1. Na3SbO3 (I-43m), neutral vacancy on the Na sublattice (VNa), 28-atom cell: RPBE computed maximum gap around the Fermi energy 2.732 eV, computed E_gap (HOMO-LUMO) 0.085 eV
2. NaInSe2 (R-3m), neutral H at an interstitial site (H(i)), 28-atom cell: PBEsol maximum host-atom displacement 0.356 Å
3. InGaAl2O6 (R3): PBEsol (remark: doubtful) hole eff. mass (directional harmonic avg.) 2.267 m₀
4. Ru2Co5Ge2Si2 (P3m1): MS2 electronic DOS in a window of about ±0.4 eV centered on the Fermi energy 0.699 states/eV per atom, spin polarization near the Fermi level -14.89 %, largest atomic spin magnetic moment 1.775 μB
5. Sc3SN2 (Immm): PBE density 3.969 g/cm³, average nearest-neighbor distance 2.254 Å, a-axis lattice constant 3.296 Å, lattice parameter b 4.878 Å, c lattice constant 10.15 Å, mean S–neighbor distance (6 nearest neighbors) 2.519 Å
6. AsPN2F4 (Cm), Si substituting for N (SiN) (site 1 of 2), 1 in 6: PBE+D3(BJ) computed maximum gap around the Fermi energy 1.405 eV, computed E_gap (HOMO-LUMO) 0.801 eV
7. rock-salt ZrN (Fm-3m): LDA+SOC electronic DOS in a window of about ±0.2 eV centered on the Fermi energy 0.338 states/eV per atom, average v_F 10.02 10⁵ m/s
8. GeBi2Te4 (R-3m), 2D sheet, 2 layers: vdW-DF-C09 electron affinity (EA) 4.2 eV
9. CaInAl2As (P3m1), neutral As-on-Ca antisite, 30-atom cell: PBE electronic DOS in a window of about ±0.4 eV centered on the Fermi energy 0.405 states/eV per atom
10. Pt2PBr (R3m): PBE+D3(BJ) heat of formation -0.2 eV per atom
11. ZrVH4 (R-3m): PBE cell volume per atom 8 Å³/atom
12. In2Al2S5O (100) surface (C2), 13.6 Å film: PBE valence band maximum below the vacuum level 5.8 eV